Calculated properties

With DFT (LDA), we obtain for SiGe (P3m1, trigonal) (+0.5% uniaxial strain along [1-100]) a mean strain normal to the load axis of -0.086 %. Calculations on Fe2O3 (R-3c, rhombohedral) (+0.5% uniaxial strain along [1-100]) with DFT-PBE yield a mean strain normal to the load axis of -0.265 %. Calculations on Mg3Cd5 (P3m1, trigonal) (+3% uniaxial strain along [1-100]) with DFT-PBEsol yield a mean strain normal to the load axis of -0.992 %. With DFT-PBE, we obtain for PbSi4C5 (R3m) (+1% uniaxial strain along [0001]) a mean strain normal to the load axis of -0.121 %. With DFT-PBEsol, we obtain for CdPO3 (R3, rhombohedral) (-1.2% uniaxial strain along [0001]) a mean strain normal to the load axis of 0.169 %. With PBE+D3(BJ), we obtain for tetragonal BiOCl (P4/nmm, tetragonal) (+3% uniaxial strain along [110]) a mean strain normal to the load axis of -1.024 %. Calculations on Zn2SSe (P3m1, trigonal) (+0.75% uniaxial strain along [11-20]) with DFT-PBE yield a mean strain normal to the load axis of -0.212 %. Calculations on La2Y2Lu2O9 (P3m1, trigonal) (+1.2% uniaxial strain along [0001]) with DFT-r2SCAN yield a mean strain normal to the load axis of -0.313 %. With DFT-PBEsol, we obtain for shandite-type Pd3Pb2S2 (+2% uniaxial strain along [11-20]) a mean strain normal to the load axis of -0.679 %. With DFT-r2SCAN, we obtain for ScAlN2 (R-3m, rhombohedral) (+3% uniaxial strain along [11-20]) a mean strain normal to the load axis of -0.576 %. Calculations on ZrMoN2 (P-3m1, trigonal) (-1% uniaxial strain along [0001]) with DFT-PBEsol yield a mean strain normal to the load axis of 0.293 %. Calculations on ZrTaSnSe6 (P3m1, trigonal) (+1% uniaxial strain along [11-20]) with r2SCAN+D3(BJ) yield a mean strain normal to the load axis of -0.213 %. With DFT-PBEsol, we obtain for Mn2AuZn (P4/mmm) (-1% uniaxial strain along [110]) a mean strain normal to the load axis of 0.310 %. Calculations on W7Mo (P-4m2, tetragonal) (-1.6% uniaxial strain along [001]) with DFT-PBE yield a mean strain normal to the load axis of 0.335 %. Calculations on Cd3MnAs2I2 (P3m1, trigonal) (+1% uniaxial strain along [1-100]) with DFT-PBEsol yield a mean strain normal to the load axis of -0.364 %. With DFT-PBEsol, we obtain for ZrNbCN (P4/mmm) (-1% uniaxial strain along [001]) a mean strain normal to the load axis of 0.146 %. Calculations on HfZrTiN3 (P3m1, trigonal) (+2.4% uniaxial strain along [11-20]) with DFT-PBEsol yield a mean strain normal to the load axis of -0.616 %. With DFT-PBEsol, we obtain for GaAlSb2 (P3m1, trigonal) (+1.5% uniaxial strain along [11-20]) a mean strain normal to the load axis of -0.359 %. Calculations on SbFeSe3 (R3, rhombohedral) (+0.8% uniaxial strain along [11-20]) with DFT-PBEsol yield a mean strain normal to the load axis of -0.285 %. With DFT-r2SCAN, we obtain for Cu3V2Sb4 (P63/mmc) (-0.75% uniaxial strain along [1-100]) a mean strain normal to the load axis of 0.198 %. With DFT-r2SCAN, we obtain for Ag2V3S6Te (P-62m, hexagonal) (-1.2% uniaxial strain along [1-100]) a mean strain normal to the load axis of 0.236 %. Calculations on PbAlGeH (P3m1, trigonal) (-1.5% uniaxial strain along [0001]) with DFT-PBEsol yield a mean strain normal to the load axis of 0.322 %. Calculations on NaLi2F3 (I4/mmm, tetragonal) (+2% uniaxial strain along [001]) with DFT-PBE yield a mean strain normal to the load axis of -0.482 %. With DFT-PBE, we obtain for LiPtF6 (R-3) (-0.5% uniaxial strain along [0001]) a mean strain normal to the load axis of 0.223 %.